Compound, Space group, System, Theory, Remark, Result
Ba2ZnSn intermetallic, "P21/m, monoclinic", -, PET-OMat-S (machine-learned potential), -, volume 38.8 Å^3/atom
calcium magnesium copper silicide (Ca2MgCu4Si3), "P-4m2, tetragonal", "substitutional Sb impurity at the Si site (4-fold site), substitution level 1/12", r2SCAN-L, doubtful: it includes the strain energy of another functional's geometry, ΔE_sub -0.55 eV
antiperovskite Ca3OSn, "Pm-3m, cubic", "substitutional Ge impurity at the Sn site, substitution level 1/8", B3LYP, -, calculated largest spacing between adjacent energy levels near the Fermi level 0.875 eV; calculated electronic gap between occupied and empty levels 0.875 eV
Mg2Sc2Au3Zn, P-4m2, "Pb substituting for Mg, 1 in 8", DFT (r2SCAN), -, "near-Fermi-level density of states (DOS, window half-width ≈ 0.4 eV) 0.441 states/eV per atom"
CHfTeZr(11-20) surface, "P-3m1, trigonal", 7.0 Å thick layer, DFT (r2SCAN), -, surface formation energy 1.66 J/m²
Hf2Au3 intermetallic, -, "(110) film, approx. thickness 7 Å, Ag instead of the outermost Au", DFT (PBEsol), -, mean nearest-neighbour distance 2.813 angstrom; thickness between the outermost atoms 5.187 angstrom; nearest-neighbor distance between a substituted site and the rest of the film 2.901 angstrom
AlAs2GaIn6Sb6, "Cm, monoclinic", -, BLYP, doubtful: it includes the strain energy of another functional's geometry, heat of formation -0.19 eV per atom
Pt3Se6SnTe6Zr2, "Cm, monoclinic", -, r2SCAN+D3(BJ), -, volume 25.5 Å^3/atom
Mg2RhAu intermetallic, "P4/mmm, tetragonal", "(110) facet, 11.4 Å thick layer", HISS+SOC, -, "near-Fermi-level density of states (DOS, window half-width ≈ 0.2 eV) 0.278 states/eV per atom"
La3CoAl3Sn2 intermetallic, "P31m, trigonal", -, hybrid DFT (HSE06), -, "near-Fermi-level density of states (DOS, window half-width ≈ 0.4 eV) 0.313 states/eV per atom"
BiFO2Pb(010) surface, "P21/m, monoclinic", 7.7 Å thick layer, DFT (PBEsol), -, "calculated direct gap Eg,dir 2.838 eV"
C2GaSeTi4(11-20) surface, "P-6m2, hexagonal", 7.8 Å thick layer, DFT (r2SCAN), -, mean nearest-neighbour distance 2.199 angstrom; geometric slab thickness excluding atomic radii 7.663 angstrom; shortest interatomic distance 2.029 angstrom
copper metagermanate (CuGeO3), "P21/c, monoclinic", "(010) facet, 13.5 Å thick layer", hybrid DFT (HSE06), doubtful: two programs disagree under PBEsol, surface formation energy 1.19 J/m²
Y2Ni2O7, Fd-3m, "N substituting for O (next to 2 Ni), 1 in 28", PBEsol+DMFT, -, largest screened d-shell local moment in the paramagnetic phase 0.134 Bohr magnetons; largest instantaneous d-electron local moment 1.241 Bohr magnetons
SnGeS4, I-4, -, PET-MAD-S 1.6+D3(BJ) (machine-learned potential), -, heat of formation -0.50 eV per atom
hafnium niobium carbide (Hf4NbC5), "C2/m, monoclinic", -, DFT (PBEsol), doubtful: it relaxed to a cell whose proportions differ from the given one's by over 8%, "near-Fermi-level density of states (DOS, window half-width ≈ 0.4 eV) 0.217 states/eV per atom"
Y3Ag2In, P4/mmm, "(110) surface, 7.6 Å film", hybrid DFT (HSE06), -, "near-Fermi-level density of states (DOS, window half-width ≈ 0.2 eV) 0.862 states/eV per atom"
Sc3RuPd2, P4/mmm, "neutral Sc-on-Ru antisite, 24-atom cell, from the pure elements", PET-MAD-S 1.6 (machine-learned potential), -, E_f 2.68 eV
RhCo intermetallic, "I41/amd, tetragonal", "(110) facet, 10.2 Å thick layer", DFT (r2SCAN), -, "near-Fermi-level density of states (DOS, window half-width ≈ 0.2 eV) 0.844 states/eV per atom; spin polarization near the Fermi level -57.72 %; highest spin moment of any atom 2.249 Bohr magnetons"
Co3Zn intermetallic, "P-6m2, hexagonal", -, DFT (PBEsol), -, volume 10.9 Å^3/atom
delta-elemental chromium, -, "Be at a substitutional site (12-fold site), substitution level 1/32", DFT (r2SCAN), -, "near-Fermi-level density of states (DOS, window half-width ≈ 0.4 eV) 0.738 states/eV per atom"
La2Au3ZnGa4 intermetallic, "P-4m2, tetragonal", "neutral La antisite on the Ga site (site 3 of 3), 30-atom host supercell", DFT (PBEsol), -, "near-Fermi-level density of states (DOS, window half-width ≈ 0.4 eV) 0.457 states/eV per atom"
RuTlF6, R-3m, -, DFT (PBEsol), -, second-order elastic constant C44 4.56 GPa; highest spin moment of any atom 1.712 Bohr magnetons; ν_VRH 0.332; longitudinal wave velocity of the polycrystalline aggregate 2.198 km/s; S-wave velocity of the polycrystalline material 1.102 km/s; ΘD (elastic) 145.2 K
VIr2Co intermetallic, "P4/mmm, tetragonal", "neutral Ir-site vacancy, 32-atom host supercell", r2SCAN+SOC, -, "near-Fermi-level density of states (DOS, window half-width ≈ 0.4 eV) 0.735 states/eV per atom"